Calculated properties

crystal & system & theory & remark & result \\
\hline
low-density a-InGaZnO4 (ρ = 5.24 g/cm³) & O atom (bonded to 1 Ga and 2 Zn at 1.83 to 1.95 Å), defect-free, melt-quenched sample 8 & r²SCAN with semicore states & such values missed their lab check; a learned potential made the glass & oxygen-17 quadrupolar coupling C_Q 5.72 MHz \\
amorphous 1:4:1 indium-gallium-zinc oxide & O atom (bonded to 3 Ga at 1.89 to 1.97 Å), defect-free, melt-quenched sample 2 & r²SCAN with semicore states & such values missed their lab check; a learned potential made the glass & oxygen-17 quadrupolar coupling C_Q 3.47 MHz \\
a-In-Ga-O (cation ratio In:Ga = 1:1) & O atom (of a hydroxyl; neighbours In at 2.23 Å (which has 5 O), In at 2.27 Å (6 O), In at 2.43 Å (6 O); H at 0.980 Å; 0.98 Å from the defect) at an O vacancy holding two H (charge +2; as one H on metal and a hydroxyl; the missing O was bonded to 2 In and 1 Ga; nearest metals Ga at 1.9 Å, In at 2.3 Å, In at 2.3 Å, Ga at 3.6 Å and In at 3.7 Å) & r²SCAN & such values missed their lab check; a learned potential made the glass & oxygen-17 quadrupolar coupling C_Q -5.15 MHz; asymmetry parameter of the nuclear quadrupole interaction 0.78 \\
amorphous In-Ga oxide (In:Ga = 3:1) & O atom (bonded to 2 In and 1 Ga; 2.62 Å from the defect) at interstitial H (charge +1; as a hydroxyl; nearest metals In at 2.5 Å, In at 2.7 Å, In at 2.7 Å, In at 2.9 Å and In at 3.2 Å) & r²SCAN & such values missed their lab check; a learned potential made the glass & oxygen-17 quadrupolar coupling C_Q -2.26 MHz; asymmetry parameter of the nuclear quadrupole interaction 0.69 \\
amorphous In-Zn oxide (In:Zn = 1:1) & O atom (bonded to 1 In and 3 Zn; 3.13 Å from the defect) at an O vacancy (charge 0; the missing O was bonded to 1 In and 3 Zn; nearest metals In at 1.7 Å, Zn at 1.7 Å, Zn at 1.7 Å, Zn at 2.6 Å and Zn at 3.3 Å) & HSE06 on r²SCAN geometries & such values missed their lab check; a learned potential made the glass & oxygen-17 quadrupolar coupling C_Q -1.49 MHz \\
amorphous 5:1:3 indium-gallium-zinc oxide & O atom (bonded to 3 In and 1 Zn at 2.07 to 2.18 Å), defect-free, melt-quenched sample 4 & LAK on r²SCAN geometries & such values missed their lab check; a learned potential made the glass; the sign means little, as η is near 1 & oxygen-17 quadrupolar coupling C_Q -2.03 MHz \\
amorphous 2:1:1 indium-gallium-zinc oxide & O atom (bonded to 1 In, 1 Ga and 2 Zn; 3.32 Å from the defect) at an O vacancy (charge 0; the missing O was bonded to 3 In and 1 Zn; nearest metals Zn at 1.7 Å, In at 2.1 Å, In at 2.1 Å, In at 2.6 Å and In at 3.5 Å) & LAK on r²SCAN geometries & such values missed their lab check; a learned potential made the glass; the sign means little, as η is near 1 & oxygen-17 quadrupolar coupling C_Q 2.19 MHz \\
amorphous 1:3:2 indium-gallium-zinc oxide & O atom (bonded to 1 In, 1 Ga and 1 Zn at 1.82 to 2.12 Å), defect-free, melt-quenched sample 3 & r²SCAN with semicore states & such values missed their lab check; a learned potential made the glass & oxygen-17 quadrupolar coupling C_Q 5.63 MHz \\
amorphous 4:2:3 indium-gallium-zinc oxide & O atom (bonded to 3 In and 1 Ga; to 2 In and 1 Ga without the defect; 2.85 Å from the defect) at an O vacancy (charge 0; the missing O was bonded to 1 In, 1 Ga and 1 Zn; nearest metals In at 1.4 Å, Zn at 1.9 Å, Zn at 2.7 Å, Ga at 3.1 Å and In at 3.4 Å) & LAK on r²SCAN geometries & such values missed their lab check; a learned potential made the glass & oxygen-17 quadrupolar coupling C_Q -2.74 MHz \\
In2O3 in the amorphous phase & O atom (bonded to 3 In at 2.07 to 2.17 Å), defect-free, melt-quenched sample 1 & HSE06 on r²SCAN geometries & such values missed their lab check; a learned potential made the glass & oxygen-17 quadrupolar coupling C_Q 6.20 MHz \\
amorphous In-Ga-Zn oxide (In:Ga:Zn = 3:1:2) & O atom (bonded to 2 In and 1 Ga at 1.82 to 2.04 Å), defect-free, quenched sample 3 & r²SCAN & such values missed their lab check; a learned potential made the glass & oxygen-17 quadrupolar coupling C_Q 5.52 MHz; asymmetry parameter of the nuclear quadrupole interaction 0.37 \\
amorphous 2:2:1 indium-gallium-zinc oxide & O atom (bonded to 1 In and 2 Ga at 1.82 to 2.15 Å), defect-free, melt-quenched sample 5 & r²SCAN with semicore states & such values missed their lab check; a learned potential made the glass & oxygen-17 quadrupolar coupling C_Q 5.31 MHz \\
amorphous 1:3:6 indium-gallium-zinc oxide & O atom (bonded to 2 In and 2 Zn; 3.08 Å from the defect) at an O vacancy (charge +2; the missing O was bonded to 2 In, 1 Ga and 1 Zn; nearest metals In at 2.0 Å, Zn at 2.2 Å, Ga at 2.3 Å, In at 2.7 Å and Zn at 3.3 Å) & HSE06 on r²SCAN geometries & such values missed their lab check; a learned potential made the glass; includes a lasting rearrangement of the glass & oxygen-17 quadrupolar coupling C_Q -1.51 MHz \\
amorphous In-Ga-Zn oxide (In:Ga:Zn = 1:1:2) & O atom (bonded to 2 Ga and 2 Zn at 1.81 to 2.44 Å), defect-free, quenched sample 2 & r²SCAN & such values missed their lab check; a learned potential made the glass & oxygen-17 quadrupolar coupling C_Q -2.85 MHz; asymmetry parameter of the nuclear quadrupole interaction 0.82 \\
amorphous In-Ga oxide (In:Ga = 1:5) & O atom (bonded to 4 Ga at 1.89 to 2.10 Å), defect-free, quenched sample 1 & r²SCAN & such values missed their lab check; a learned potential made the glass & oxygen-17 quadrupolar coupling C_Q -3.24 MHz; asymmetry parameter of the nuclear quadrupole interaction 0.49 \\
amorphous In-Ga-Zn oxide (In:Ga:Zn = 2:1:2) & O atom (bonded to 1 In, 2 Ga and 1 Zn at 1.86 to 2.24 Å), defect-free, quenched sample 2 & r²SCAN & such values missed their lab check; a learned potential made the glass & oxygen-17 quadrupolar coupling C_Q -3.36 MHz; asymmetry parameter of the nuclear quadrupole interaction 0.40 \\